one Si atom on suspended 1H-WSe2 monolayer with a closest-spaced top–bottom pair of Se vacancies was studied in r2SCAN+rVV10 (remark: r2SCAN+rVV10 missed the one such barrier measured; bonds of the sheet break open; only between two bound sites, not for getting free; leaving the opening costs more), where its E_a for sheet penetration from the landing site equals 1.77 eV.
Ca_Ga–Vac_O in beta-gallium sesquioxide (on the Ga site with 4 O neighbours at a mean 1.84 Å and the O site with 3 Ga neighbours at a mean 1.91 Å, net spin 1 μB at charge +2 and 0 μB at charge +1, in a metastable form at charge +1) was studied in HISS (remark: such values missed their lab check), where its emission linewidth at 0 K for electron capture by the +2 charge state equals 0.60 eV.
B_Si–Ge_Si in β-trisilicon tetranitride (charge 0, spin 1/2, about Cs symmetry, nucleus: N with 1 B at 1.69 Å, 1 Si at 1.81 Å and 1 Ge at 1.89 Å, with the most spin) was studied in hybrid DFT (HSE06), where its principal component of A(¹⁴N) with the smallest absolute value equals -4.01 MHz, its intermediate-magnitude principal value of the ¹⁴N hyperfine tensor equals -4.75 MHz, its ¹⁴N HFC tensor principal value of greatest magnitude equals 107 MHz and its core-polarization correction to the ¹⁴N Fermi-contact hyperfine coupling equals -37.7 MHz.
Within r2SCAN on r2SCAN+rVV10 geometries, an O atom (in C5CrO5; bonded to C; accepting an H bond from O; one of 4 alike) of the adsorbed product of the step Cr(CO)6 → Cr(CO)5* + CO on α-cristobalite SiO2(101) slab with single (Q3) silanols at a coverage of 4.9 nm⁻² (coverage 0.61 per nm²) (remark: the product may have lower forms) is found to have a ground-state partial charge on O from Bader analysis of -1.18 e, a Q_Bader of O (final state, incl. core-hole charge) of -0.71 e, an adsorbate's uptake of Bader electrons in response to core ionisation (overstates the charge transfer) of 0.08 and a spread of the O 1s initial-state shifts across like atoms (highest minus lowest) of 0.11 eV.
Within HSE06 ΔSCF on r2SCAN+rVV10 geometries, an O atom (bonded to H and C; donating an H bond to F) of intact adsorbed HCOOH on amorphous HfO2 with 6.7 F atoms/nm² (coverage 0.84 per nm²) (remark: not checked against measurements; one small patch, and a learned potential made the glass; the surface is metastable, as it has a lower form; at best metastable, as a reacted form is lower; a bond of the surface opens; less sure, as electrons probably drifted into a level that the hole pulls down) is found to have an O 1s core-level shift (CLS) from the O with H and C as bonded neighbors in an isolated HCOOH molecule of -0.76 eV.
Within DFT (r2SCAN), an In atom (neighbours O at 2.10, 2.11, 2.12, 2.18 and 2.19 Å; nearest metal Zn at 3.03 Å; 5.19 Å from the defect) at an O vacancy with one H 2.5 Å away (charge 0; as H on metal; the missing O was bonded to 1 In, 1 Ga and 2 Zn; the metals nearest to the vacant site are Ga at 1.8 Å, Zn at 2.1 Å, In at 2.4 Å, Zn at 2.5 Å and Ga at 3.3 Å) in amorphous 1:1:4 indium-gallium-zinc oxide (remark: a learned potential made the glass; this form is never the stable one in HSE06) is found to have a site-projected s spin magnetisation (PAW sphere) of 0.001 electrons, a p-projected spin density integrated over the atomic PAW sphere of 0.001 electrons and an on-site d spin population (PAW sphere) of 0.001 electrons.
a normal Si–Si bond plus 2 extra F atoms near the interface of SiO2 with Si0.75Ge0.25(001) pseudomorphically strained to Si (1.6 Å into the Si0.75Ge0.25 from interface 1) was studied in HISS (remark: one site in one model; shallow levels aren't counted; its depth differs with its charge), where its sole stable charge state within the Si0.75Ge0.25 band gap equals 0.00 e.
the reaction MoHCp(CO)3* → MoH(cyclo[CCHCHCHCH])(CO)3* + H* on Mo(110) precovered with 11.4 H per nm² (1.75 nm² cell) was studied in harmonic transition-state theory on r2SCAN+rVV10//rev-vdW-DF2 (remark: the same calculation in rev-vdW-DF2 missed its lab check on clean surfaces' barriers; the barrier may be far too high, as the path may not begin at the reactant's lowest pose; may be too fast, as any rise to the separated fragments isn't counted), where its base-10 logarithm of the reaction probability per incident gas molecule at 300 °C, if not blocked by the layer equals 0.0.